Computed values

Q: What does r2SCAN give for Chevrel-phase Mo6KS8 (wavelength: 633, thickness: 10)?
A: The lowest principal plasma energy is 1.41 eV, the ratio of the two largest principal plasma energies (smaller/larger) is 1, the optical reflectance for 633 nm light is 38 %, the localized surface plasmon resonance quality factor −ε1/ε2 at 633 nm is 0.00, the color coordinate L* is 70 and the a* value is -2.